Calculated properties

crystal & system & theory & remark & result \\
\hline
SiH₂I₂* → SiHI₂* + H* on the Si-terminated NbSi₂(101̄2) surface & - & r2SCAN+rVV10//rev-vdW-DF2 & not checked against measurements; an adsorbate has partly split & reaction energy relative to isolated adsorbed species, without coadsorbate interactions -0.16 eV \\
bare TiN(100) & reaction [C4H12NSi]* + Hf(NMe2)4 → NMe2* + [C4H12NSi]Hf(NMe2)3* (Hf(NMe2)4 = tetrakis(dimethylamido)hafnium) at a full inhibitor layer of bis(dimethylamino)dimethylsilane (bound by SiMe2(NMe2)2 → SiC4H12N* + C2H6N*; 1.1 per nm²), 1.78 nm² cell & r2SCAN+rVV10 & not checked against measurements; other bonds change too & ΔE, separated reactants → adsorbed products 0.90 eV \\
bare copper(111) & reaction MoCp2H2 → MoH2(C5H5)* + C5H5* (MoCp2H2 = bis(cyclopentadienyl)dihydridomolybdenum), simulation cell cross-section 0.88 nm² & rev-vdW-DF2//r2SCAN+rVV10 & not checked against measurements & reaction energy to the adsorbed products relative to the separated reactants (annealed surface) -0.66 eV \\
otherwise clean Ge(001)-2×1 & reaction BH2* → BH* + H* (decomposition of an adsorbed fragment; the group's H moves to a surface Ge atom that is three or more bonds from its site, and its B atom bonds to a surface Ge atom that is two bonds from its site) at the two atoms of one dimer (Ge-BH2 and Ge-H), 2.56 nm² cell & RPBE//r2SCAN+rVV10 & not checked against measurements; a state with two lone dangling bonds may have a lower, spin-polarized form; the surface rearranged as it relaxed & reaction energy 0.62 eV \\